KLi6TaO6 (R-3m), holes
functional: r2SCAN+SOC
Seebeck coefficient at 600 K (doping 1e+18 per cm³): 712 μV/K
Seebeck coefficient at 600 K (doping 1e+19 per cm³): 514 μV/K
Seebeck coefficient at 600 K (doping 1e+20 per cm³): 321 μV/K
Seebeck coefficient at 600 K (doping 1e+21 per cm³): 166 μV/K

barium hexathiodiphosphate(IV) (P2₁/c), CB electrons
functional: HSE06+SOC
Seebeck coefficient at 600 K (doping 1e+18 per cm³): -718 μV/K
Seebeck coefficient at 600 K (doping 1e+19 per cm³): -520 μV/K
Seebeck coefficient at 600 K (doping 1e+20 per cm³): -321 μV/K
Seebeck coefficient at 600 K (doping 1e+21 per cm³): -126 μV/K

PtS₄F (P1̄), p-type transport
functional: r2SCAN+SOC
Seebeck coefficient at 600 K (doping 1e+18 per cm³): 686 μV/K
Seebeck coefficient at 600 K (doping 1e+19 per cm³): 488 μV/K
Seebeck coefficient at 600 K (doping 1e+20 per cm³): 296 μV/K
Seebeck coefficient at 600 K (doping 1e+21 per cm³): 128 μV/K

Pb₆S₅ (C2/m), CB electrons
functional: r2SCAN+SOC
remark: The undoped crystal's own electrons and holes change the coefficient by 10 μV/K or more up to 10²¹ per cm³ at 300 K, up to 10²¹ at 600 K and up to 10²¹ at 900 K, and the second set's often at heavier doping and lower temperature too. Those values hang on the overlap, and on giving electrons and holes the same relaxation time. r2SCAN can close a real gap. HSE06 gives these bands no gap
Seebeck coefficient at 600 K (doping 1e+18 per cm³): -14 μV/K
Seebeck coefficient at 600 K (doping 1e+19 per cm³): -15 μV/K
Seebeck coefficient at 600 K (doping 1e+20 per cm³): -28 μV/K
Seebeck coefficient at 600 K (doping 1e+21 per cm³): -58 μV/K